formula	space group	method	result
RuNi$_{2}$Ga$_{3}$	P4/mmm	MACE-MPA-0 (machine-learned potential)	shear modulus (Hill average) 57.98 GPa; Young's modulus (Hill average) 155.7 GPa; elastic constant C11 216.9 GPa; elastic constant C12 140.8 GPa; elastic constant C13 133.2 GPa; elastic constant C33 237.0 GPa
Ba2Nb2O7	C2/m	PET-OMAD-S (machine-learned potential)	shear modulus (Hill average) 16.18 GPa; Young's modulus (Hill average) 43.93 GPa; Poisson's ratio (Hill average) 0.357; longitudinal speed of sound in a polycrystal 4.120 km/s; transverse speed of sound in a polycrystal 1.940 km/s; elastic Debye temperature 239.1 K
Cd$_{4}$Zn$_{2}$Se$_{3}$STe$_{2}$	C2	PET-OMAD-S+D3(BJ) (machine-learned potential)	shear modulus (Hill average) 13.41 GPa; Young's modulus (Hill average) 37.28 GPa; highest zone-centre vibration of the computed cell 278.5 cm⁻¹; energy of mixing from Cd2ZnS2Te and Cd2ZnSe2Te in the I-4m2 structure 1.160 meV/atom; Poisson's ratio (Hill average) 0.390; longitudinal speed of sound in a polycrystal 3.590 km/s
Ga3AlPN3	Pm	MACE-MPA-0 (machine-learned potential)	shear modulus (Hill average) 59.65 GPa; Young's modulus (Hill average) 150.7 GPa; highest zone-centre vibration of the computed cell 515.3 cm⁻¹; energy of mixing from Ga3AlP4 and Ga3AlN4 in the Pm structure 192.9 meV/atom; Poisson's ratio (Hill average) 0.264; Vickers hardness (empirical estimate) 9.007 GPa